Rb2TiI6 (Fm-3m, cubic) / r2SCAN+rVV10 / electron density-of-states effective mass 6.0 m_e / conduction-band effective DOS at 300 K 3.7e+20 per cm³ / energy distance from the lowest conduction band to the next 0.00 eV / effective hole mass 1.0 m_e / DOS effective mass m*_DOS (holes) 4.0 m_e / NV (300 K) 2e+20 per cm³